r²SCAN, harmonic predicts that orthorhombic sodium tantalate [Pnma] (element: Na) has a 1D u_rms(Na) at 298 K (r2SCAN) of 0.117 Å.